Calculations on orthorhombic RuScP [Pnma] with DFT-r2SCAN yield a crystallographic density Dx of 6.52 g/cm³, an E_compound − E_competing phases of 57 meV per atom, a cohesive energy (E_coh) of 5.80 eV/atom and a DOS at the Fermi level of 0.33 per eV per atom.